DFT results

Ba$_{4}$AlSi$_{3}$ (space group No. 26)
functional: DFT (r2SCAN)
transport spin polarization (negative if minority spins dominate): -6 %
min. plasma freq. over all directions: 0.96 eV
free-carrier plasma frequency along the direction where it is highest: 1.56 eV
product of bulk resistivity and electron mean free path: 72.0 10⁻¹⁶ Ω m²
ρ$_{0λ}$ along the optimal transport axis: 56.0 10⁻¹⁶ Ω m²
ρλ along the worst axis: 150.1 10⁻¹⁶ Ω m²